According to PET-OMat-S+D3(BJ) (machine-learned potential), AgYSTe (Pmm2) (ε_biax = +2% in the (001) plane, all other strains zero) has a total energy per atom referenced to zero strain of 6.842 meV atom⁻¹ and an average in-plane stress (σxx + σyy)/2 (tensile > 0) of 2.156 GPa.

According to LAK, VCrF6Cl2 (Fm-3m) has a magnetic moment of 0.30 μ_B/atom.

According to AM05, VTaS5 (I4mm) has a near-Fermi-level density of states (DOS, window half-width ≈ 0.2 eV) of 0.593 states/eV per atom.

According to DFT (PBE), ordered In0.5Al0.5P (P3m1) has a formation energy of -0.40 eV per atom.

At the PET-OMAD-S (machine-learned potential) level, TiZrBa2O6 (P4/mmm) (uniaxial strain ∥ [001]: +1.6%) shows a V/N of 13.7 Å³ per atom.

At the WC level, CdZn4Se5 (R3m) (-0.5% biaxial strain in the (0001) plane) shows an electron band mass of 0.09 m₀.

According to PET-MAD-S 1.6 (machine-learned potential), ordered Sc0.6In0.4N (R-3m) has a bulk modulus of 194 GPa.

Experimentally, SrO (NaCl structure, Fm-3m) has a smallest direct gap of 5.79 eV (2 K, at X). At the hybrid DFT (HSE06) level, SrO (P4/nmm) shows a calculated smallest direct gap of 5.028 eV.

According to rigid-ion Morse (force field), Sn2ZrBa3O9 (P4/mmm) (biaxially strained by -1.2% in the (001) plane) has a total energy per atom referenced to zero strain of 4.616 meV atom⁻¹ and an average in-plane stress (σxx + σyy)/2 (tensile > 0) of -4.404 GPa.

At the AM05 level, LiPdGa2 (Pm-3m) (remark: doubtful: it includes the strain energy of another functional's geometry) shows a ΔE relative to the Fm-3m configuration of 67.52 meV atom⁻¹.

Experimentally, ZrO2 (phase not stated) has a formation enthalpy of -1080 kJ/mol (298 K). At the DFT (PBEsol) level, cubic ZrO2 (Fm-3m) shows a formation energy of -3.57 eV per atom.

As measured, HgTe (F-43m) has a formation enthalpy of -7.6 kcal/mol, or -0.165 eV/atom (298 K). According to DFT-LDA, zinc-blende HgTe has a formation energy of -0.10 eV per atom.

At the rVV10 level, Ge2Sb4SeTe7 (Cm) (uniaxial strain ∥ [010]: -2.4%) shows a total energy per atom referenced to zero strain of 3.082 meV atom⁻¹ and a uniaxial stress (tension positive) of -1.289 GPa.

According to PBE+D3(BJ), WNbS4 (P-6m2) (biaxially strained by +2% in the (0001) plane) has a V/N of 18.6 Å³ per atom.

According to DFT-LDA, a nanosheet of ordered GeSe0.5Te0.5 has an electron affinity (EA) of 3.92 eV.

According to DFT (PBEsol), ordered Sn0.75Ge0.25Te (R3m) (ε_biax = +2.4% in the (10-10) plane, all other strains zero) has a total energy per atom referenced to zero strain of 9.082 meV atom⁻¹ and an average in-plane stress (σxx + σyy)/2 (tensile > 0) of 2.005 GPa.